First-principles data

formula	symmetry	functional	high-frequency dielectric constant ε_∞ (r2SCAN)	observed
strontium dinitrate	Pa-3	r2SCAN	2.41	electronic permittivity 2.46
lutetium oxide iodide	P4/nmm	r2SCAN	4.61	-
AgMgCdInTe4	I-4	r2SCAN	7.41	-
In7Te10	R32	r2SCAN	7.86	-